Calculated properties

uncovered W(110) substrate, one impact of a neutral 25 eV Cl atom, normal impact, in-plane distance from the aim point 0.87 Å for outermost-layer W and 0.84 Å for W at depth 2.1 Å, sample at 0 K, depths referenced to the topmost host atom, negative outward by r2SCAN molecular dynamics (remark: one trajectory, not a mean) → r(projectile–nearest atom) at t = 0.7 fs 3.57 Å, r(projectile–nearest atom) at t = 5.9 fs 2.96 Å, r(projectile–nearest atom) at t = 11 fs 2.36 Å, r(projectile–nearest atom) at t = 16.2 fs 1.80 Å, r(projectile–nearest atom) at t = 20.7 fs 1.53 Å, r(projectile–nearest atom) at t = 24.4 fs 1.66 Å
chlorinated monoclinic HfO2(-111), with 2.3 terminal Cl and 6.9 bridging Cl per nm², one impact of a neutral 25 eV Ar atom, incident along the normal, aimed at a point 0.1 Å from the highest Hf atom, on a line that passes 0.10 Å from Hf at the top and 1.27 Å from O 1.5 Å below the top, slab at 0 K, depths below the host's highest atom, negative above it by r2SCAN molecular dynamics (remark: one trajectory, not a mean) → r(projectile–nearest atom) at t = 1.2 fs 3.71 Å, r(projectile–nearest atom) at t = 7.1 fs 3.18 Å, r(projectile–nearest atom) at t = 13 fs 2.72 Å, r(projectile–nearest atom) at t = 19.1 fs 2.36 Å, r(projectile–nearest atom) at t = 25.6 fs 2.21 Å, r(projectile–nearest atom) at t = 35.2 fs 1.64 Å
uncovered Pt(111) substrate, one impact of a neutral 6.8 eV Xe atom, projectile launched 30° from the normal, aimed to miss one top-layer platinum atom by 1.18 Å and another by 1.58 Å, 0 K substrate, depths taken from the highest host atom, negative above it by r2SCAN molecular dynamics (remark: one trajectory, not a mean) → r(projectile–nearest atom) at t = 123.2 fs 2.54 Å, r(projectile–nearest atom) at t = 159.2 fs 2.64 Å, r(projectile–nearest atom) at t = 195.2 fs 2.99 Å, r(projectile–nearest atom) at t = 225.2 fs 3.34 Å, r(projectile–nearest atom) at t = 291.2 fs 4.26 Å, r(projectile–nearest atom) at t = 327.2 fs 4.60 Å
Si(100)-(2×1), with one Cl on each dimer atom, one impact of a neutral 5 eV H atom, incident along the normal, on a line that passes 1.91 Å from Si 1.2 Å below the top and 0.14 Å from Si 2.5 Å below the top, slab at 0 K, depths below the host's highest atom, negative above it by r2SCAN molecular dynamics (remark: one trajectory, not a mean) → r(projectile–nearest atom) at t = 0.3 fs 3.00 Å, r(projectile–nearest atom) at t = 2.3 fs 2.74 Å, r(projectile–nearest atom) at t = 4.4 fs 2.60 Å, r(projectile–nearest atom) at t = 6.4 fs 2.62 Å, r(projectile–nearest atom) at t = 8.4 fs 2.79 Å, r(projectile–nearest atom) at t = 10.4 fs 2.45 Å
graphite (0001), one impact of a neutral 5 eV Ar atom, projectile launched 45° from the normal, aimed to miss one top-layer carbon atom by 1.26 Å and another by 0.43 Å, 0 K substrate, depths taken from the highest host atom, negative above it by r2SCAN molecular dynamics (remark: one trajectory, not a mean) → r(projectile–nearest atom) at t = 1.3 fs 3.49 Å, r(projectile–nearest atom) at t = 15.6 fs 3.01 Å, r(projectile–nearest atom) at t = 28.6 fs 2.57 Å, r(projectile–nearest atom) at t = 44.2 fs 2.31 Å, r(projectile–nearest atom) at t = 62.4 fs 2.54 Å, r(projectile–nearest atom) at t = 80.6 fs 2.82 Å
bare Cu(111), one impact of a neutral 35 eV Ar atom, incident along the normal, aimed at a point 0.1 Å from the highest Cu atom, on a line that passes 0.10 Å from Cu at the top and 1.36 Å from Cu 2.1 Å below the top, slab at 0 K, depths below the host's highest atom, negative above it by r2SCAN molecular dynamics (remark: one trajectory, not a mean) → r(projectile–nearest atom) at t = 38.2 fs 2.73 Å, r(projectile–nearest atom) at t = 54.9 fs 3.06 Å, r(projectile–nearest atom) at t = 69.2 fs 3.46 Å, r(projectile–nearest atom) at t = 83.9 fs 3.94 Å, r(projectile–nearest atom) at t = 98.6 fs 4.46 Å